Simulation summary

* cubic VFe3 [No. 221]: GW (G0W0 from PBE) (remark: doubtful) calculated VBM–CBM gap 0.00 eV
* Nb2MoRu [P4/mmm]: vdW-DF-cx D(E) averaged from about 0.2 eV below to about 0.2 eV above EF 0.449 states/eV per atom, average electron speed at the Fermi level 5.697 10⁵ m/s
* tetragonal Sr2Ir2AlSi [No. 99]: PET-MAD-S 1.6 (machine-learned potential) volume 23.8 Å³/atom
* cubic WO2 [No. 225]: DFT-r2SCAN cell parameter a 4.903 Å, volumetric mass density 12.16 g/cc, mean nearest-neighbour (NN) spacing 2.123 Å [measured: WO2 (P21/c): density 11 g/cm³]
* tetragonal ordered Sn0.2Si0.8 [No. 119], on the lattice of GeSi4: HISS calculated smallest direct gap 0.736 eV
* monoclinic InAl3P2Sb2 [No. 8]: DFT-HSE06 volume 25.8 Å³/atom
* Ru5Ni [P-6m2], +1.2% uniaxial strain along [1-100]: PET-OMat-S (machine-learned potential) volume 13.5 Å³/atom
* tetragonal AgFeS2 [No. 82]: DFT-r2SCAN total magnetic moment per atom 0.00 μ_B/atom
* tetragonal TiTaCd2 [No. 123]: DFT-HSE06 (remark: doubtful: the cell isn't fully relaxed) formation energy per atom 0.12 eV per atom
* trigonal KTlS [No. 156]: DFT (LDA) (remark: without LO-TO splitting) highest optical phonon frequency at Γ 228 cm-1
* triclinic In2SnSe5 [No. 1]: DFT-PBEsol (remark: doubtful) total (electronic + ionic) dielectric constant 13.2
* ZnCo2Ga [Fm-3m]: rev-vdW-DF2 (remark: without LO-TO splitting) highest optical phonon frequency at Γ 262 cm-1
* Hf5Pd [P4/mmm]: DFT-HSE06 lowest ω_opt(Γ) (< 0 if imaginary) 53.52 cm-1
* AgIn2GaF6 [P-3m1]: DFT-HSE06 calculated VBM–CBM gap 3.86 eV
* ScPtP [P-6m2]: PET-OMAD-S (machine-learned potential) incompressibility 127 GPa
* orthorhombic ordered Ga0.25In0.75N [No. 31]: DFT-r2SCAN volume 14.4 Å³/atom